{"formula": "PdIn", "sg": "R-3m", "xc": "DFT-LDA", "DOS near EF (about ±0.4 eV) [states/eV per atom]": 0.338}
{"formula": "bixbyite In₂O₃", "xc": "r²SCAN", "lowest ω_opt(Γ) (< 0 if imaginary) [1/cm]": 98.10, "mean clamped-ion dielectric constant": 4.317, "n∞ (orientational average)": 2.078, "Δn (ne − no)": 0.000, "experiment": "electronic permittivity = 4.5, refractive index = 2.1"}
{"formula": "MgCd3Te4", "sg": "P-43m", "xc": "MACE-MPA-0 (machine-learned potential)", "formation energy [eV atom⁻¹]": -0.59}
{"formula": "CaGe₂PtSi", "sg": "I4mm, no. 107", "case": "+2.4% (110) biaxial strain, out-of-plane dimension fixed", "xc": "r²SCAN", "mean nearest-neighbour (NN) spacing [Å]": 2.611, "minimum distance from Pt to its nearest neighbors [Å]": 2.361, "first-shell Pt bond distance (max.) [Å]": 2.541}